{"formula": "LiLa2BiO6", "sg": "P21/c", "xc": "DFT-PBE", "E_f [eV atom⁻¹]": -2.34}